Computed values

Formula; Symmetry; System; Method; Remark; Result
gaseous SOI2; -; name: diiodooxosulfur; B2GP-PLYP-D3(BJ)//ωB97X-D3(BJ); not checked against measurements; "vertical ionization energy 9.70 eV; adiabatic IP (cation undergoes rearrangement) 9.18 eV; vertical EA 1.63 eV; AEA 2.83 eV; vertical electron detachment energy of the anion 4.16 eV"
Cu4LaP3; P4/nmm; r2SCAN lattice parameters and atomic positions; r²SCAN + Boltzmann transport with a constant mean free path; "this method missed its lab check; a component's sign depends on the scattering that is assumed"; "low-field ordinary Hall constant at 295 K for a field applied along the a direction (positive if hole-like) 15.7 ×10⁻¹⁰ m³/C; low-field ordinary Hall coefficient RH at 295 K for B ∥ c 2.46 ×10⁻¹⁰ m³/C; orientation-averaged normal Hall coefficient at 295 K (low field, negative for n-type conduction) 11.3 ×10⁻¹⁰ m³/C"
CH3C(O)NCH/Cu(111) adsorption system; -; -; rev-vdW-DF2; -; C–O bond length in the adsorbate 1.25 angstrom
a-In–Ga–Zn–O with cation ratio In:Ga:Zn = 1:2:1; -; "O atom (bonded to 1 In and 2 Ga; 2.51 Å from the defect) at interstitial H (charge -1; as H on metal; nearest metals In at 1.8 Å, Ga at 2.2 Å, Ga at 2.7 Å, Zn at 3.1 Å and In at 3.1 Å)"; r²SCAN; "such values missed their lab check; a learned potential made the glass; usually not the lowest form at this charge"; "¹⁷O NMR quadrupolar coupling parameter C_Q 4.46 MHz; asymmetry ηQ of the quadrupole coupling tensor 0.86"
the aqueous cleavage of the Si-N bond of Si(NH2)3-NHSi(OH)3 (a cluster model of silicon nitride) by HF; -; 3 further explicit waters, etchant at 1 mol/L, associative path; r²SCAN-D4/SMD//B3LYP-D4; this method missed its lab check; "relative Gibbs energy of intermediate 3 (adduct, 25 °C, separated reactants = 0) -24.4 kJ/mol; fourth transition-state free energy with respect to infinitely separated reactants (silicon–nitrogen bond cleavage, 25 °C) -19.2 kJ/mol; ΔG(separated reactants → product complex) at 25 °C -105.7 kJ/mol"
gas-phase oxidative addition MoCp2 + H2O → MoHCp2(OH); -; -; transition-state theory with Eckart tunneling on r²SCAN-D4//ωB97X-D3(BJ); "the same calculation in ωB97M-V missed its lab check on rates; needs a change of spin, so may be far slower; may be far slower at low pressure"; "singlet-channel log₁₀[k∞(100 °C)/(cm³ molecule⁻¹ s⁻¹)] -18.6; singlet-channel log₁₀[k∞(200 °C)/(cm³ molecule⁻¹ s⁻¹)] -17.7; singlet-channel log₁₀[k∞(300 °C)/(cm³ molecule⁻¹ s⁻¹)] -17.0; singlet-channel log₁₀[k∞(400 °C)/(cm³ molecule⁻¹ s⁻¹)] -16.5"
H:Si(100)-(2×1) with one Si–H bond per dimer atom; -; ordered monolayer of the alkene C13H27N (Si-H* + R-CH=CH2 → Si-CH2CH2R*, R = 11-aminoundecyl), 2-molecule cell, 3.38 molecules/nm²; rev-vdW-DF2; "this kind of calculation missed its lab check; such changes were mostly too negative"; work function change upon coating (vacuum level shift, no band bending) -1.39 eV
Cu substituting for S in free-standing monolayer 2H-WS2; -; -; r²SCAN+rVV10; such values missed their lab check; "ε(+/0) − Ev 0.62 eV; Ec − ε(+/0) 1.35 eV; charge-state transition energy E(+1/0) on the absolute vacuum scale -5.33 eV; ε(0/-) − Ev 1.71 eV; Ec − ε(0/-) 0.27 eV; charge-state transition energy E(0/-1) on the absolute vacuum scale -4.25 eV"
gaseous trichlorosilane (SiHCl3); -; "Cl atom (bonded to Si; one of 3 alike), isolated molecule"; r²SCAN+rVV10; -; bonded Cl–Si distance 2.03 angstrom
α-quartz O2Si; P3221; osmium on the silicon site (Os_Si), μ_tot(q = 0) = 0 μB, μ_tot(q = -1) = 1 μB, q = -1 in a metastable atomic configuration; DD-r²SCAN; "the spin is unsure; a lower electronic state was found; such values missed their lab check"; "E_rel (q = 0, from the q = -1 geometry) 2.18 eV; Huang–Rhys factor S for relaxation in charge state 0 from the geometry of charge state -1 98; effective phonon energy ħΩ in charge state 0, along the 0/-1 configuration coordinate 19 meV; E_rel (q = -1, from the q = 0 geometry) 1.96 eV; Huang–Rhys factor S for relaxation in charge state -1 from the geometry of charge state 0 65; effective phonon energy ħΩ in charge state -1, along the 0/-1 configuration coordinate 26 meV"
reaction CoCp2(g) + 47/14 Al(CH3)3(g) → CoAl(s) + 33/14 Al(CH3)2Cp(g) + 25/7 CH4(g); -; -; optB88-vdW//rev-vdW-DF2; this method missed its lab check, putting depositions too far uphill; "reaction energy without zero-point or thermal corrections -3.57 eV; reaction Gibbs energy at 200 °C with all gaseous species at partial pressures of 1 bar -3.74 eV; reaction Gibbs energy at 300 °C with all gaseous species at partial pressures of 1 bar -3.80 eV; reaction Gibbs energy at 400 °C with all gaseous species at partial pressures of 1 bar -3.85 eV"
dissociative electron ionisation of an isolated SiH3Cl molecule giving neutral SiH3, Cl⁺ and 2 outgoing electrons; -; -; r²SCAN-D4//ωB97X-D3(BJ); not checked against measurements; 0 K thermochemical threshold energy 17.55 eV
reactant complex (RC) for WCl5 + (CH3)3CNH2 → W((CH3)3CNH)Cl4 + HCl (protolysis, gas phase); -; 2S+1 = 2; ωB97X-D3(BJ); -; "tungsten–chlorine distance for the bond that the reaction cleaves 2.28 angstrom; bond order (Mayer) of the W–Cl bond broken on going from reactants to products 1.12; hydrogen–nitrogen distance for the bond that the reaction cleaves 1.02 angstrom; bond order (Mayer) of the H–N bond broken on going from reactants to products 0.95; W–N separation for the bond created by the reaction 2.28 angstrom; Mayer bond index of the W-N bond that the reaction creates 0.44"
monoclinic HfO2; -; calcium–nitrogen defect pair (Ca_Hf–N_O), charge 0, at a 3-fold site of O, C1 symmetry, local vibrational mode: the only one, mainly a stretch of O-N; r²SCAN; its lab check passed, but had no case like this; "harmonic ¹⁴N → ¹⁵N isotope shift for the defect N atom -16.4 cm^-1; change in harmonic vibrational frequency on ¹⁸O labelling of one ¹⁶O lying 1.38 Å from the N of the defect -28.4 cm^-1"
wz-ZnO with a cation-site Ca concentration of 8.33%; -; (0001) film, +2% biaxial strain, one Zn44Ca4O48 SQS; r²SCAN+rVV10; this method missed its lab check; "optical dielectric constant normal to the c-axis 4.25; high-frequency dielectric constant parallel to the c axis 4.24"
the gas-phase reaction ScCl3(thf) → ScCl3 + THF; -; thf: tetrahydrofuran; a collision-limit estimate on PBE0-D3(BJ); not checked against measurements; "upper bound on log10(k∞/s⁻¹) at 200 °C 0.9; upper bound on log10(k∞/s⁻¹) at 300 °C 3.9; upper bound on log10(k∞/s⁻¹) at 400 °C 6.0"
Al4Mo; Cm; at the r2SCAN equilibrium geometry, lattice constants ordered c < a < b; PBEsol; -; ρλ product (constant mean free path, from the direction-averaged conductivity) 35.9 ×10⁻¹⁶ Ω m²
H_O in a-GaZnO (Ga:Zn = 1:2); -; site-averaged value; HSE06 + transition-state theory with r²SCAN prefactors; "a learned potential made the glass; not checked against measurements"; "log10 hopping rate [s⁻¹], metal-bound H to OH, lowest-Ea hop, charge state +1, 100 °C -3.3; log10 hopping rate [s⁻¹], metal-bound H to OH, lowest-Ea hop, charge state +1, 250 °C 1.3; log10 hopping rate [s⁻¹], metal-bound H to OH, lowest-Ea hop, charge state +1, 400 °C 4.0"
ZnO (P63mc) with Sb on 2.78% of the Zn sites (1.2×10²¹ cm⁻³); -; periodic array of neutral dopants, at the undoped r2SCAN lattice, site symmetry 3m, no spin-orbit coupling; r²SCAN; "not checked against measurements; another form is close in energy, and other methods may prefer it"; "mean energy of the Sb p level in the conduction band (above the valence band edge) 3.48 eV; bottom of the Sb p level in the conduction band (above the valence band edge) 3.46 eV; top of the Sb p level in the conduction band (above the valence band edge) 3.51 eV; filling of the Sb p level in the conduction band 0.0 %; share on Sb of the Sb p level in the conduction band 36 %"
wurtzite AlN; P63mc; C on N's site next to O on N's site, charge 0, atom: O with 4 Al at 1.93 to 2.03 Å, part of the defect; r²SCAN ΔSCF; such values missed their lab check; "O 1s binding energy minus that of oxygen substituting for nitrogen in charge state +1 -0.65 eV; O 1s BE shift due to initial-state effects, relative to the O-on-N defect at q = +1 -0.63 eV; final-state contribution to the O 1s core-level shift relative to O on the N site in charge state +1 -0.02 eV"
pristine Pt(111); -; reaction Hf(MeCp)2Me2 → Hf(MeCp)Me2* + MeCp* (Hf(MeCp)2Me2 = dimethylbis(methylcyclopentadienyl)hafnium), simulation cell cross-section 1.07 nm²; r²SCAN+rVV10; "not checked against measurements; its electronic state is in doubt"; reaction energy to the adsorbed products relative to the separated reactants (annealed surface) -4.16 eV
dissociative electron capture by WF3(NH2) in the gas phase giving WF3 + NH2⁻; -; -; ωB97M-V//ωB97X-D3(BJ); "not checked against measurements; a ground state's spin is unsure"; 0 K thermochemical threshold energy 3.14 eV
underdense amorphous InGaZnO4 of density 5.24 g/cm³; -; "O atom (bonded to 2 In and 2 Zn; 3.50 Å from the defect) at interstitial H (charge +1; as a hydroxyl; nearest metals Zn at 2.4 Å, Zn at 2.5 Å, In at 2.7 Å, Ga at 3.5 Å and In at 3.6 Å)"; HSE06 on r²SCAN geometries; "such values missed their lab check; a learned potential made the glass"; ¹⁷O NMR quadrupolar coupling parameter C_Q 1.88 MHz
NiSi; Pnma; 0.2 at.% excess Si; PBEsol + transition-state theory with r²SCAN vibrations; "the same calculation in r2SCAN missed its lab check on diffusion in compounds; a lower path may exist"; "Ea of the formula-unit net-transport diffusivity (not tracer) at 300 °C, ∥ a 2.63 eV; log10[Df.u. (cm² s⁻¹)] for net mass transport, not tracer diffusion, at 100 °C, ∥ a -37.8; log10[Df.u. (cm² s⁻¹)] for net mass transport, not tracer diffusion, at 300 °C, ∥ a -25.4; log10[Df.u. (cm² s⁻¹)] for net mass transport, not tracer diffusion, at 400 °C, ∥ a -21.9"
gas-phase dissociative electron attachment e⁻ + AlMe2(OAc) → AlMe(OAc)⁻ + CH3; -; -; r²SCAN-D4//ωB97X-D3(BJ); not checked against measurements; 0 K thermochemical threshold energy 2.71 eV
amorphous In-Ga-Zn oxide (In:Ga:Zn = 3:1:2); -; "In atom (bonded to 5 O; to 6 O without the defect; 2.46 Å from the defect) at an O vacancy (charge +2; the missing O was bonded to 3 In and 1 Ga; nearest metals Ga at 2.2 Å, In at 2.3 Å, In at 2.4 Å, In at 2.5 Å and Zn at 3.2 Å)"; HSE06 on r²SCAN geometries; "such values missed their lab check, which had only other elements; a learned potential made the glass"; ¹¹⁵In quadrupole coupling C_Q (eQV_zz/h) -174 MHz
substrate-free Hf0.5Zr0.5O2 film with a thickness of 8 cation layers, cut parallel to the (010) plane of the polar Pca21 crystal; -; polar axis c, Hf and Zr in alternate planes, in-plane lattice relaxed, with areas as cut, bare; HSE06 on r²SCAN+rVV10 geometries; "not checked against measurements; the k-mesh can miss a band edge"; Eea relative to the bulk conduction-band edge (mean of both sides) 2.78 eV
LuRu; Pm-3m; monocrystalline with (110) top facet, current flow along [001], zero surface specularity; r²SCAN + a Boltzmann size-effect model; "not checked against measurements; its bulk resistivity comes from a calculation that missed its lab check"; "resistivity at 295 K for a film thickness of 5 nm 12.3 μΩ-cm; resistivity at 295 K for a film thickness of 10 nm 9.60 μΩ-cm; resistivity at 295 K for a film thickness of 20 nm 8.22 μΩ-cm"
the coincidence interface of Mo(110) with N-terminated WC-type TaN(0001); -; matched at 15:14 surface cells, rotated by 0.4°, TaN strained by 1.4% and -0.7%; RPBE; "the same calculation in r2SCAN missed its lab check; an idealized interface; the parted face is only metastable"; "work of adhesion of the interface 4.15 J/m2; work of separation with each face keeping its interfacial atoms 4.54 J/m2"
Mg-doped tetragonal (P42/nmc) Hf0.5Zr0.5O2 with Mg on 6.25% of cation sites and compensating vacancies on 3.12% of O sites; -; epitaxially strained to the (001) plane of the polar phase at -2% biaxial strain, in its own lowest-energy orientation, single Hf15Zr15Mg2O62 SQS; r²SCAN+rVV10; the tetragonal cell is distorted, and is tetragonal only on average; "average Bader charge per Mg atom 1.77 e; average Bader charge per Hf atom 2.72 e; average Bader charge per Zr atom 2.69 e; average Bader charge per O atom -1.37 e"
polar orthorhombic (Pca21) Hf0.5Zr0.5O2; -; (111) film at +2% biaxial strain, one quasi-random Hf16Zr16O64 cell, single domain, axis 1 the long one and 3 along the polarization as counted from fluorite; r²SCAN; not checked against measurements; "second-order elastic constant C11 278 GPa; second-order elastic constant C22 380 GPa; second-order elastic constant C33 379 GPa; second-order elastic constant C23 113 GPa; second-order elastic constant C13 68 GPa; second-order elastic constant C12 95 GPa"
the gas-phase dissociative ionization e⁻ + CuHCl → CuCl + H⁺ + 2 e⁻; -; -; PBE0-D3(BJ)//ωB97X-D3(BJ); not checked against measurements; 0 K thermochemical threshold energy 15.11 eV